DFT results

Within r²SCAN with half a core hole, an O atom (neighbours Ga at 1.83 Å (which has 4 O), Zn at 1.95 Å (5 O), Zn at 1.98 Å (4 O)) in amorphous-phase InGaZnO4 (defect-free, quenched sample 8, rearranged to a lower-energy structure, broadened by 1 eV, energy axis aligned to the experimental ZnO peak) (remark: not checked against measurements; a learned potential made the glass) is found to have an O K-edge XAS peak cross-section (1st of 4 peaks) of 1.13 Mb, a σ_abs at O K-edge peak 2 of 4 of 0.72 Mb, an O K-edge XANES intensity at the top of peak 3 of 4 (as a cross section) of 0.61 Mb and an O K-edge absorption cross section at the 4th of 4 peaks of 0.41 Mb.